Within r2SCAN, IrSc6Te2 (P-62m) is found to have a N_3d(EF) of Sc in states/(eV·Sc atom) of 1.13, a N_5d(EF) of Ir in states/(eV·Ir atom) of 0.42, a N_5s(EF) of Te in states/(eV·Te atom) of 0.006 and a N_5p(EF) of Te in states/(eV·Te atom) of 0.057.

Within r2SCAN, Zn4Co (I4/m) is found to have a N_3d(EF) of Co in states/(eV·Co atom) of 0.18 and a N_3d(EF) of Zn in states/(eV·Zn atom) of 0.004.

Zr4InGaC2 (P-6m2) was studied in r2SCAN, where its N_4d(EF) of Zr in states/(eV·Zr atom) equals 0.44, its N_5s(EF) of In in states/(eV·In atom) equals 0.032, its N_5p(EF) of In in states/(eV·In atom) equals 0.14, its N_4s(EF) of Ga in states/(eV·Ga atom) equals 0.025, its N_4p(EF) of Ga in states/(eV·Ga atom) equals 0.15 and its N_2p(EF) of C in states/(eV·C atom) equals 0.035.

Within r2SCAN, Ga2Co3Zr (P-3m1) is found to have a N_4d(EF) of Zr in states/(eV·Zr atom) of 0.24, a N_3d(EF) of Co in states/(eV·Co atom) of 0.32, a N_4s(EF) of Ga in states/(eV·Ga atom) of 0.017 and a N_4p(EF) of Ga in states/(eV·Ga atom) of 0.14.

Cu4ZrY3 (P4/mmm) was studied in r2SCAN, where its N_4d(EF) of Y in states/(eV·Y atom) equals 0.66, its N_4d(EF) of Zr in states/(eV·Zr atom) equals 1.04 and its N_3d(EF) of Cu in states/(eV·Cu atom) equals 0.096.

TaCu2Se4 (P-42m) was studied in r2SCAN+rVV10, where its N_3d(EF) of Cu in states/(eV·Cu atom) equals 0.52, its N_5d(EF) of Ta in states/(eV·Ta atom) equals 0.13 and its N_4p(EF) of Se in states/(eV·Se atom) equals 0.73.

CoSi (C2/m) was studied in r2SCAN, where its N_3d(EF) of Co in states/(eV·Co atom) equals 0.58 and its N_3p(EF) of Si in states/(eV·Si atom) equals 0.091.

Within r2SCAN+rVV10, Au2P2Se6 (C2/m) is found to have a N_5d(EF) of Au in states/(eV·Au atom) of 0.28, a N_3p(EF) of P in states/(eV·P atom) of 0.038 and a N_4p(EF) of Se in states/(eV·Se atom) of 0.27.

Within r2SCAN, ScRhCuAu (Pmmm) is found to have a N_3d(EF) of Sc in states/(eV·Sc atom) of 0.096, a N_4d(EF) of Rh in states/(eV·Rh atom) of 0.045, a N_3d(EF) of Cu in states/(eV·Cu atom) of 0.041 and a N_5d(EF) of Au in states/(eV·Au atom) of 0.020.

Zr (P63/mmc) was studied in r2SCAN, where its N_4d(EF) of Zr in states/(eV·Zr atom) equals 1.27.

InRuCoSc (F-43m) was studied in r2SCAN, where its N_3d(EF) of Sc in states/(eV·Sc atom) equals 0.60, its N_3d(EF) of Co in states/(eV·Co atom) equals 0.70, its N_4d(EF) of Ru in states/(eV·Ru atom) equals 0.75, its N_5s(EF) of In in states/(eV·In atom) equals 0.073 and its N_5p(EF) of In in states/(eV·In atom) equals 0.70.

Within r2SCAN+rVV10, Y8Ge3BiTe4 (R-3m) is found to have a N_4d(EF) of Y in states/(eV·Y atom) of 0.27, a N_4s(EF) of Ge in states/(eV·Ge atom) of 0.001, a N_4p(EF) of Ge in states/(eV·Ge atom) of 0.062, a N_6s(EF) of Bi in states/(eV·Bi atom) of 0.001, a N_6p(EF) of Bi in states/(eV·Bi atom) of 0.050 and a N_5s(EF) of Te in states/(eV·Te atom) of 0.001.

Sc6PSe3S2 (C2/m) was studied in r2SCAN, where its N_3d(EF) of Sc in states/(eV·Sc atom) equals 0.78, its N_3p(EF) of P in states/(eV·P atom) equals 0.031, its N_4p(EF) of Se in states/(eV·Se atom) equals 0.063 and its N_3p(EF) of S in states/(eV·S atom) equals 0.039.

BiHo2O2 (I4/mmm) was studied in r2SCAN, where its N_5d(EF) of Ho in states/(eV·Ho atom) equals 0.051, its N_6s(EF) of Bi in states/(eV·Bi atom) equals 0.015, its N_6p(EF) of Bi in states/(eV·Bi atom) equals 0.40 and its N_2p(EF) of O in states/(eV·O atom) equals 0.010.

GaRh6Fe (C2/m) was studied in r2SCAN, where its N_3d(EF) of Fe in states/(eV·Fe atom) equals 0.69, its N_4d(EF) of Rh in states/(eV·Rh atom) equals 0.76, its N_4s(EF) of Ga in states/(eV·Ga atom) equals 0.032 and its N_4p(EF) of Ga in states/(eV·Ga atom) equals 0.15.

Al6AuPdBa2 (R-3m) was studied in r2SCAN, where its N_5d(EF) of Ba in states/(eV·Ba atom) equals 0.27, its N_4d(EF) of Pd in states/(eV·Pd atom) equals 0.081, its N_5d(EF) of Au in states/(eV·Au atom) equals 0.083 and its N_3p(EF) of Al in states/(eV·Al atom) equals 0.18.

ordered W0.5Mo0.5 (P4/nmm) was studied in r2SCAN, where its N_5d(EF) of W in states/(eV·W atom) equals 0.39 and its N_4d(EF) of Mo in states/(eV·Mo atom) equals 0.44.

Within r2SCAN, Y5Ga3 (P63/mcm) is found to have a N_4d(EF) of Y in states/(eV·Y atom) of 0.82, a N_4s(EF) of Ga in states/(eV·Ga atom) of 0.016 and a N_4p(EF) of Ga in states/(eV·Ga atom) of 0.90.

Within r2SCAN, LaNiSi (P63/mmc) is found to have a N_5d(EF) of La in states/(eV·La atom) of 0.66, a N_4f(EF) of La in states/(eV·La atom) of 0.090, a N_3d(EF) of Ni in states/(eV·Ni atom) of 0.86 and a N_3p(EF) of Si in states/(eV·Si atom) of 0.87.

Within r2SCAN+rVV10, Ba2IrSnN (P4/mmm) is found to have a N_5d(EF) of Ba in states/(eV·Ba atom) of 0.25, a N_5d(EF) of Ir in states/(eV·Ir atom) of 0.67, a N_5s(EF) of Sn in states/(eV·Sn atom) of 0.054, a N_5p(EF) of Sn in states/(eV·Sn atom) of 1.60 and a N_2p(EF) of N in states/(eV·N atom) of 0.23.

Within r2SCAN, Os3U (Pm-3m) is found to have a N_6d(EF) of U in states/(eV·U atom) of 0.27, a N_5f(EF) of U in states/(eV·U atom) of 0.67 and a N_5d(EF) of Os in states/(eV·Os atom) of 0.48.

Within r2SCAN, AlPtTi (P-62c) is found to have a N_3d(EF) of Ti in states/(eV·Ti atom) of 0.83, a N_5d(EF) of Pt in states/(eV·Pt atom) of 0.14 and a N_3p(EF) of Al in states/(eV·Al atom) of 0.17.

Within r2SCAN, PbPtCa (Pnma) is found to have a N_3d(EF) of Ca in states/(eV·Ca atom) of 0.31, a N_5d(EF) of Pt in states/(eV·Pt atom) of 0.26, a N_6s(EF) of Pb in states/(eV·Pb atom) of 0.048 and a N_6p(EF) of Pb in states/(eV·Pb atom) of 0.66.

Within r2SCAN, AgCa2Ge2Si (Fmmm) is found to have a N_3d(EF) of Ca in states/(eV·Ca atom) of 0.17, a N_4d(EF) of Ag in states/(eV·Ag atom) of 0.019, a N_4s(EF) of Ge in states/(eV·Ge atom) of 0.009, a N_4p(EF) of Ge in states/(eV·Ge atom) of 0.15 and a N_3p(EF) of Si in states/(eV·Si atom) of 0.12.

Cu3Sb (P6_3/mmc) was studied in r2SCAN, where its N_3d(EF) of Cu in states/(eV·Cu atom) equals 0.075, its N_5s(EF) of Sb in states/(eV·Sb atom) equals 0.069 and its N_5p(EF) of Sb in states/(eV·Sb atom) equals 0.37.

Ga2Zn5Y (Immm) was studied in r2SCAN, where its N_4d(EF) of Y in states/(eV·Y atom) equals 0.66, its N_3d(EF) of Zn in states/(eV·Zn atom) equals 0.009, its N_4s(EF) of Ga in states/(eV·Ga atom) equals 0.025 and its N_4p(EF) of Ga in states/(eV·Ga atom) equals 0.30.

Within r2SCAN, Sc2CSb (R-3m) is found to have a N_3d(EF) of Sc in states/(eV·Sc atom) of 0.37, a N_2p(EF) of C in states/(eV·C atom) of 0.014, a N_5s(EF) of Sb in states/(eV·Sb atom) of 0.010 and a N_5p(EF) of Sb in states/(eV·Sb atom) of 0.26.

Y2CoPd (P4/mmm) was studied in r2SCAN, where its N_4d(EF) of Y in states/(eV·Y atom) equals 0.49, its N_3d(EF) of Co in states/(eV·Co atom) equals 0.20 and its N_4d(EF) of Pd in states/(eV·Pd atom) equals 0.10.

Zn2TaTi2 (I4/mmm) was studied in r2SCAN, where its N_3d(EF) of Ti in states/(eV·Ti atom) equals 0.96, its N_5d(EF) of Ta in states/(eV·Ta atom) equals 0.87 and its N_3d(EF) of Zn in states/(eV·Zn atom) equals 0.008.

Pt6Fe2V (Fmmm) was studied in r2SCAN, where its N_3d(EF) of V in states/(eV·V atom) equals 0.71, its N_3d(EF) of Fe in states/(eV·Fe atom) equals 0.80 and its N_5d(EF) of Pt in states/(eV·Pt atom) equals 0.34.

Within r2SCAN+U, Mn2TbBaO6 (Cmmm) is found to have a N_5d(EF) of Ba in states/(eV·Ba atom) of 0.003, a N_5d(EF) of Tb in states/(eV·Tb atom) of 0.009, a N_3d(EF) of Mn in states/(eV·Mn atom) of 0.31 and a N_2p(EF) of O in states/(eV·O atom) of 0.075.

SnZn2PtRh4 (P4/mmm) was studied in r2SCAN, where its N_4d(EF) of Rh in states/(eV·Rh atom) equals 0.67, its N_5d(EF) of Pt in states/(eV·Pt atom) equals 0.69, its N_3d(EF) of Zn in states/(eV·Zn atom) equals 0.009, its N_5s(EF) of Sn in states/(eV·Sn atom) equals 0.035 and its N_5p(EF) of Sn in states/(eV·Sn atom) equals 0.090.